Simulation summary

Formula & Space group & Theory & Result \\
\hline
TiInCuS$_4$ & Imma, No. 74 & HSE & theoretical least direct gap 0.58 eV; theoretical band gap with spin-orbit coupling 0.58 eV \\
AlBN2 & Pna21 & r²SCAN & shear modulus 192 GPa; Young's modulus 468 GPa \\